DFT results

## cesium silver oxide (Cs3AgO) [P6_3/mmc, No. 194]
r2SCAN results
ion-clamped dielectric constant: 4.76
min. optical phonon freq.: 23 cm^-1
max. Gamma-point phonon frequency (incl. LO/TO splitting): 312 cm^-1
Ag vibrational wavenumber (in phase with its own images): 35 cm^-1

## LuGeF7 [P21/c]
r2SCAN results
ion-clamped dielectric constant: 2.23
lowest optical phonon frequency at Γ: 75 cm^-1
max. Gamma-point phonon frequency (incl. LO/TO splitting): 692 cm^-1